Within r²SCAN, an In atom (bonded to 5 O; to 6 O without the defect; 2.73 Å from the defect) at an O vacancy holding one H (charge +1; as H on metal; the missing O was bonded to 2 In and 2 Zn; nearest metals Zn at 1.7 Å, Zn at 1.8 Å, In at 2.5 Å, In at 2.7 Å and Zn at 3.6 Å) in amorphous 3:1:1 indium-gallium-zinc oxide (remark: such values missed their lab check, which had only other elements; a learned potential made the glass) is found to have a ¹¹⁵In NQCC (C_Q) of 177 MHz and an asymmetry parameter η of the electric field gradient tensor of 0.44.
Al on Si's site next to F on O's site in α-quartz SiO2 (P3221) (in its lowest form at each charge) was studied in HSEsol (remark: not checked against measurements), where its (+/0) CTL above the VBM equals 0.08 eV, its dε(+1/0)/dP, referenced to the VBM equals -3 meV/GPa and its pressure coefficient of the (+1/0) transition level relative to the conduction band, as depth below the CBM equals 108 meV/GPa.
Within PBEsol ΔSCF on r2SCAN+rVV10 geometries, a C atom (bonded to 3 H and C; 2.5 Å above the adsorbate-free surface's top heavy atom) of intact adsorbed acetylacetone (enol) on hydroxylated monoclinic HfO2(001) surface (7.6 bridging OH/nm²) (areal coverage of 0.95 per square nanometer) (remark: not checked against measurements; at best metastable, as a reacted form is lower) is found to have a ΔBE(C 1s) vs. C bonded to 3 H and C in Hacac(g) (heavy neighbor at 1.50 Å) of -0.84 eV.
A Ga atom (bonded to 4 O; to 5 O without the defect; 2.25 Å from the defect) at an O vacancy (charge 0; the missing O was bonded to 1 In, 2 Ga and 1 Zn; nearest metals In at 1.6 Å, Ga at 2.0 Å, Zn at 2.1 Å, Ga at 2.2 Å and Zn at 3.6 Å) in amorphous In-Ga-Zn oxide (In:Ga:Zn = 1:3:2) was studied in r²SCAN (remark: not checked against measurements; a learned potential made the glass; with the core hole its sign may differ), where its Ga 1s binding energy shift without final-state effects, relative to the Ga average in the defect-free film equals 0.25 eV and its initial-state gallium 1s core-electron binding energy minus that of the same atom without the defect equals 0.18 eV.